InGaSe2 (Pmma) was studied in HSE12s, where its mean electron effective mass equals 0.15 m_e.